HfTaInAl in P4mm, no. 99 by PET-OMat-S (machine-learned potential) -> Hill shear modulus 46.90 GPa, Hill-averaged Young's modulus 124.4 GPa, elastic stiffness constant C11 231.9 GPa, elastic stiffness constant C12 57.49 GPa, elastic stiffness constant C13 81.32 GPa, elastic stiffness constant C33 172.3 GPa
barium carbide (BaC2) in C2/c, no. 15 by DFT (PBEsol) -> Hill shear modulus 8.15 GPa, Hill-averaged Young's modulus 23.04 GPa, Poisson's ratio (Hill) 0.413, polycrystalline longitudinal sound velocity 3.723 km/s, polycrystalline transverse sound velocity 1.435 km/s
Hg3MgS2Se2 in Cmm2, no. 35 by PET-OMAD-S (machine-learned potential) -> Hill shear modulus 14.19 GPa, Hill-averaged Young's modulus 39.07 GPa, Poisson's ratio (Hill) 0.376, polycrystalline longitudinal sound velocity 3.266 km/s, polycrystalline transverse sound velocity 1.455 km/s, Debye temperature from elastic wave velocities 164.4 K
Ni2Ge3O8 in C2/m, no. 12 by DFT (PBEsol) -> Hill shear modulus 74.34 GPa, Hill-averaged Young's modulus 192.9 GPa, largest on-site spin moment 1.556 Bohr magnetons, Poisson's ratio (Hill) 0.298, polycrystalline longitudinal sound velocity 6.644 km/s, polycrystalline transverse sound velocity 3.567 km/s
InGa5As6 in P3m1 by MACE-MPA-0+D3(BJ) (machine-learned potential) -> Hill shear modulus 31.00 GPa, Hill-averaged Young's modulus 80.72 GPa, elastic stiffness constant C11 117.2 GPa, elastic stiffness constant C12 45.95 GPa, elastic stiffness constant C13 38.70 GPa, elastic stiffness constant C33 130.1 GPa
SnGeSb2Te5 in R3m, no. 160 by r2SCAN+rVV10 -> Hill shear modulus 15.83 GPa, Hill-averaged Young's modulus 40.77 GPa, elastic stiffness constant C11 66.42 GPa, elastic stiffness constant C12 28.04 GPa, elastic stiffness constant C13 18.78 GPa, elastic stiffness constant C33 38.43 GPa
MgSc2SiO6 in R3, no. 146 by SevenNet-0 (machine-learned potential) -> Hill shear modulus 86.55 GPa, Hill-averaged Young's modulus 222.3 GPa, elastic stiffness constant C11 333.9 GPa, elastic stiffness constant C12 156.5 GPa, elastic stiffness constant C13 94.71 GPa, elastic stiffness constant C33 231.3 GPa
LiAgAl2Se4 in I-42m by PET-OMAD-S (machine-learned potential) -> Hill shear modulus 17.65 GPa, Hill-averaged Young's modulus 47.28 GPa, elastic stiffness constant C11 65.57 GPa, elastic stiffness constant C12 46.02 GPa, elastic stiffness constant C13 38.79 GPa, elastic stiffness constant C33 64.75 GPa